{"compound": "Hf4RuN4", "space_group": "I4/m", "method": "BEEF-vdW", "computed energy gap [eV]": 0.00}
{"compound": "BaYCu2Ge2", "space_group": "P-3m1", "method": "DFT-LDA", "computed energy gap [eV]": 0.00}
{"compound": "YTa7O19", "space_group": "P-6c2", "system": "+1.5% biaxial strain in the (0001) plane", "method": "AM05", "computed energy gap [eV]": 3.20}
{"compound": "RuB", "space_group": "P-6m2", "system": "+1.6% uniaxial strain along [11-20]", "method": "GGA-PBEsol", "computed energy gap [eV]": 0.00}